Calculated properties

- RuOF (space group P42/m): r²SCAN one-dimensional rms displacement of Ru atoms at 298 K 0.058 Å, one-dimensional rms displacement of O atoms at 298 K 0.074 Å, one-dimensional rms displacement of F atoms at 298 K 0.093 Å
- LaIr2 (space group Fd-3m): r²SCAN one-dimensional rms displacement of La atoms at 298 K 0.084 Å, one-dimensional rms displacement of Ir atoms at 298 K 0.073 Å
- C15 ZrCo2 (space group Fd-3m): r²SCAN one-dimensional rms displacement of Zr atoms at 298 K 0.088 Å, one-dimensional rms displacement of Co atoms at 298 K 0.069 Å
- RbPSeS₂ (space group Immm, orthorhombic): r²SCAN+rVV10 one-dimensional rms displacement of Rb atoms at 298 K 0.179 Å, one-dimensional rms displacement of P atoms at 298 K 0.142 Å, one-dimensional rms displacement of Se atoms at 298 K 0.159 Å, one-dimensional rms displacement of S atoms at 298 K 0.172 Å
- barium tellurate (BaTeO₄) (space group P2₁/c, monoclinic): r²SCAN one-dimensional rms displacement of Ba atoms at 298 K 0.098 Å, one-dimensional rms displacement of Te atoms at 298 K 0.079 Å, one-dimensional rms displacement of O atoms at 298 K 0.107 Å
- Mg₂Al₂S₅ (space group P3̄m1, trigonal): r²SCAN+rVV10 one-dimensional rms displacement of Mg atoms at 298 K 0.103 Å, one-dimensional rms displacement of Al atoms at 298 K 0.093 Å, one-dimensional rms displacement of S atoms at 298 K 0.095 Å
- MgAl₂Te₄ (space group I4̄, tetragonal): r²SCAN+rVV10 one-dimensional rms displacement of Mg atoms at 298 K 0.132 Å, one-dimensional rms displacement of Al atoms at 298 K 0.117 Å, one-dimensional rms displacement of Te atoms at 298 K 0.117 Å
- alpha-AlF3 (space group R-3c): r²SCAN one-dimensional rms displacement of Al atoms at 298 K 0.062 Å, one-dimensional rms displacement of F atoms at 298 K 0.087 Å